First-principles data

At the DFT-r2SCAN level, Mg6PdZn (space group No. 139) shows an unscreened Drude ħω_p of 6.90 eV, a lowest of the three principal unscreened plasma energies of 6.28 eV, a ħω of the lowest plasmon of 11.47 eV, a Q_LSP (−ε′/ε″) at 633 nm of 1.3, a solar energy absorption of an opaque layer of 19 % and a luminous transmittance of a 10 nm thick film of 19 %.

At the DFT-r2SCAN level, Sc4Ir2PdZn (space group No. 166) shows a real part of the dielectric function at 633 nm of -2.5 and an ε″(633 nm) of 11.

According to DFT-r2SCAN, MgPt4CuAl2 (space group No. 166) has a DOS at the Fermi level (SOC included) of 0.43 per eV per atom and a cohesion energy calculated with SO coupling of 4.97 eV/atom.

At the r²SCAN+rVV10 shifted to the HSE06 gap level, C14H16S4 (space group No. 2) shows a refractive index for 589 nm light polarised at an angle of 37° to the a-axis of 1.77, a nb(589 nm) of 1.98 and a principal index of refraction at λ = 589 nm with vibration direction 33° from c of 2.16.

According to DFT-r2SCAN, Ag4ZnGa7 (space group No. 164) has an electric field gradient Vzz at Zn of -4.13 ×10²¹ V/m², an asymmetry parameter η of the Zn EFG tensor of 0.00, an absolute value of the nuclear quadrupole coupling constant of zinc of 12.2 MHz and a highest nuclear quadrupole resonance frequency of zinc of 3.65 MHz.

At the DFT-r2SCAN level, Ni2MnAl (space group No. 139) shows a mean Ni Bader volume of 15.3 Å^3, a mean Mn Bader volume of 10.9 Å^3 and a mean Al Bader volume of 6.4 Å^3.

According to DFT-r2SCAN, LiGdPt4 (space group No. 216) has a density of states at the Fermi level of 0.75 per eV per atom.

According to DFT-r2SCAN, Mg2IrAl3 (space group No. 194) has an unscreened Drude ħω_p of 4.56 eV, a lowest of the three principal unscreened plasma energies of 4.09 eV, a ħω of the lowest plasmon of 16.84 eV, a solar energy absorption of an opaque layer of 41 %, a luminous transmittance of a 10 nm thick film of 21 % and a hyperbolic bandwidth of 0.00 eV.

At the r²SCAN+rVV10 level, Tl3Bi2ScTe6 (space group C2/m) shows an occupation n_3d per Sc atom of 1.6, a normalized first moment of the occupied Sc 3d projected density of states about the VBM of -2.28 eV, an occupation n_5s per Te atom of 1.8, a normalized first moment of the occupied Te 5s projected density of states about the VBM of -11.02 eV, an occupation n_5p per Te atom of 4.4 and a normalized first moment of the occupied Te 5p projected density of states about the VBM of -2.49 eV.

At the DFT-r2SCAN level, skutterudite LaRu4Sb12 shows a cell volume per atom of 24 Å³ per atom.

According to DFT-r2SCAN, CrMn2As4 (space group C2/m) has an occupation n_3d per Cr atom of 5.0, a centre of gravity of the occupied Cr 3d states with respect to the Fermi energy of -2.22 eV, an occupation n_3d per Mn atom of 5.6, a centre of gravity of the occupied Mn 3d states with respect to the Fermi energy of -3.01 eV, an occupation n_4s per As atom of 1.7 and a centre of gravity of the occupied As 4s states with respect to the Fermi energy of -10.93 eV.

According to DFT-r2SCAN, CrAl8 (space group No. 139) has a μ0M of 0.27 T and a spin polarisation P(EF) of 8 %.